Computed values

Q: What does WC give for CsRbNa4AsP (C2, No. 5) (remark: doubtful: it includes the strain energy of another functional's geometry)?
A: The formation energy referenced to the Pmm2 phases of CsRbNa4As2 and CsRbNa4P2 is 0.201 meV/atom.